Task: estimate the r2SCAN result for YGa3Te4 in I422.
Answer: volume per atom 27.0 Å³ per atom